Crystal & Case & Method & Remark & Segregation energy relative to the equivalent site in bulk RuAl (negative if bound), most stable site [eV] \\
\hline
Co substituting for Ru at the Σ5 (310)[001] symmetric tilt grain boundary in CsCl-type RuAl & 1.18 solute atoms per nm² & r2SCAN & not checked against measurements; the functionals disagree on the sign & -0.14 \\